DFT results

HfZr2Pd4Sb4 [Pm]; r²SCAN; hafnium 5d occupation number per atom 3.0; occupied Hf 5d band centre relative to EF -2.75 eV; zirconium 4d occupation number per atom 3.1; occupied Zr 4d band centre relative to EF -2.54 eV; palladium 4d occupation number per atom 9.3; occupied Pd 4d band centre relative to EF -3.68 eV